Simulation summary

crystal & space group & case & method & ionization potential [eV] \\
\hline
AlBN2 & P3m1 & (11-20) surface, 7.1 Å film & PBE & 4.9 \\